Computed values

## amorphous phase of In-Ga-Zn-O with 2:1:3 cation stoichiometry, O atom (bonded to 3 In and 1 Zn at 1.94 to 2.38 Å), defect-free, melt-quenched sample 2
LAK on r2SCAN geometries results
remark: such values missed their lab check; a learned potential made the glass
quadrupole coupling C_Q of ¹⁷O: 4.25 MHz

## amorphous phase of In-Ga-Zn-O with 2:2:1 cation stoichiometry, O atom (bonded to 2 In, 1 Ga and 1 Zn at 2.00 to 2.17 Å), defect-free, melt-quenched sample 5
r2SCAN with semicore states results
remark: such values missed their lab check; a learned potential made the glass
quadrupole coupling C_Q of ¹⁷O: 1.52 MHz